clean Ru(0001), bis(ethylcyclopentadienyl)ruthenium adsorbed on a full inhibitor layer of acetylacetone (enol) (bound by Hacac → C5H7O2* + ½ H2; 2.5 per nm²), less one molecule per cell,, supercell area 1.57 nm², p_gas = 10 Pa by transition-state theory on rev-vdW-DF2//r2SCAN+rVV10 (remark: not checked against measurements; with estimated vibrations) -> log10 of the equilibrium fractional coverage by the intact molecule, ignoring reactions (250 °C) -6.3